Simulation summary

Crystal & Symmetry & Case & Method & Remark & Formation energy [eV] \\
\hline
monoclinic AgCu$_{4}$F$_{8}$ & C2/m & neutral missing Cu atom (site 1 of 2), 26-atom cell, from the pure elements & r2SCAN+rVV10 & doubtful: it includes the strain energy of another functional's geometry & 0.52 \\
trigonal ScHf$_{2}$B$_{6}$ & P-31m & neutral Sc-on-Hf antisite defect, 27-atom cell, from the pure elements & PBEsol & - & 0.74 \\
orthorhombic Mg$_{6}$ZnGa & Amm2 & neutral missing Mg atom (site 2 of 4), 32-atom cell, from the pure elements & HSE06 & doubtful: it includes the strain energy of another functional's geometry & 0.46 \\
rhombohedral ScZr$_{4}$Se$_{8}$ & R-3m & neutral missing Zr atom (site 1 of 2), 26-atom cell, from the pure elements & PET-OMAD-S (machine-learned potential) & - & 2.68 \\
triclinic GeFCl & P1 & neutral native Ge interstitial, 36-atom cell, from the pure elements & rVV10 & - & 1.57 \\
tetragonal VCr$_{3}$ & P4/mmm & neutral O interstitial, 32-atom cell, V-rich & LDA & doubtful: it includes the strain energy of another functional's geometry & -2.14 \\
trigonal HfTaS2Se2 & P3m1 & neutral Se on the S site (Se_S) (next to 3 Ta), 24-atom cell, μi = μi(pure element) & HSE06+D3(BJ) & doubtful: it includes the strain energy of another functional's geometry & 0.35 \\
HfTiMoCu & P4mm & neutral Mo-on-Hf antisite, 32-atom cell, from the pure elements & PBEsol & - & 0.63 \\
rhombohedral MgHg$_{3}$S$_{3}$Se & R3m & neutral missing Mg atom, 32-atom cell, from the pure elements & PBEsol & - & 4.92 \\
trigonal BaInGe & P3m1 & neutral C interstitial, 27-atom cell, from the pure elements & PBEsol & - & 2.70 \\
trigonal Hf$_{10}$Ga$_{6}$C & P-31m & neutral Hf-on-Ga antisite defect, 34-atom cell, from the pure elements & HSE06 & doubtful: it includes the strain energy of another functional's geometry & 3.03 \\
TaAu5 & P4/mmm & neutral Au vacancy (site 3 of 3), 24-atom cell, Au-rich & HSE06 & doubtful: it includes the strain energy of another functional's geometry & 1.87 \\
Nb2Mo2S7Se & Pm & neutral S vacancy (site 1 of 7), 24-atom cell, from the pure elements & r2SCAN+D3(BJ)-ATM & - & 3.20 \\
SrYGa & P4/nmm & neutral Y-on-Ga antisite, 24-atom cell, from the pure elements & r2SCAN & - & 3.92 \\
Pd8Si2P & P-1 & neutral C interstitial, 33-atom cell, from the pure elements & r2SCAN+SOC & doubtful: it includes the strain energy of another functional's geometry & 2.70 \\
rhombohedral InGaSSe & R3m & neutral In-on-Se antisite defect (next to 3 In), 32-atom cell, from the pure elements & LDA & doubtful: it includes the strain energy of another functional's geometry & 2.42 \\